Calculated properties

Calculations on Li2IrIn [#216] with r2SCAN+SOC (remark: The undoped crystal's own electrons and holes change the coefficient by 10 μV/K or more up to 10²¹ per cm³ at 300 K, up to 10²¹ at 600 K and up to 10²¹ at 900 K, and the second set's often at heavier doping and lower temperature too. Those values, of which some even have their sign reversed, hang on the overlap, and on giving electrons and holes the same relaxation time. HSE06 gives these bands no gap) yield an undoped Seebeck coefficient at 300 K of -5 μV K⁻¹, an undoped Seebeck coefficient at 600 K of -10 μV K⁻¹ and an undoped Seebeck coefficient at 900 K of -15 μV K⁻¹. Calculations on NbMnSi [#189] with r²SCAN yield an rms atomic displacement of niobium per Cartesian direction at 298 K of 0.057 Å, an rms atomic displacement of manganese per Cartesian direction at 298 K of 0.063 Å and an rms atomic displacement of silicon per Cartesian direction at 298 K of 0.063 Å. With r2SCAN+U, we obtain for Sr2CoMoO6 [#2] a shortest Mo–O distance of 1.91 Å, a shortest Co–O distance of 2.07 Å and a shortest Sr–O distance of 2.53 Å. With r2SCAN+rVV10 and r2SCAN, we obtain for CaYAsSe [R3m] a square of the largest thickness-shear coupling factor k of 0.2 %, a thin-film piezo coefficient e31f (max.) of 0.15 C m⁻² and a (e_31,f²/ε)_max of 0.15 GPa. Calculations on orthorhombic Dy2TiO5 (at 600 K) with r²SCAN yield a median phonon mean free path for heat conduction of 32 nm, a median phonon group velocity (heat-carrying modes) of 2.9 km/s and a median relaxation time of heat-carrying phonons of 9.7 ps. With r2SCAN+SOC, we obtain for positive charge carriers (holes) in RbZn(HSeO3)2Br [#13] a Seebeck coefficient at 900 K and a carrier concentration of 1e+18 cm⁻³ of 755 μV K⁻¹, a Seebeck coefficient at 900 K and a carrier concentration of 1e+19 cm⁻³ of 556 μV K⁻¹, a Seebeck coefficient at 900 K and a carrier concentration of 1e+20 cm⁻³ of 358 μV K⁻¹ and a Seebeck coefficient at 900 K and a carrier concentration of 1e+21 cm⁻³ of 157 μV K⁻¹. With r²SCAN, we obtain for Sc3BO6 [#36] (remark: without LO-TO splitting) a highest phonon wavenumber at q = 0 (without LO–TO splitting) of 899 cm-1. Calculations on positive charge carriers (holes) in Ba3PdAl10O20 [#12] with HSE06+SOC yield a Seebeck coefficient at 600 K and a carrier concentration of 1e+18 cm⁻³ of 718 μV K⁻¹, a Seebeck coefficient at 600 K and a carrier concentration of 1e+19 cm⁻³ of 519 μV K⁻¹, a Seebeck coefficient at 600 K and a carrier concentration of 1e+20 cm⁻³ of 319 μV K⁻¹ and a Seebeck coefficient at 600 K and a carrier concentration of 1e+21 cm⁻³ of 109 μV K⁻¹.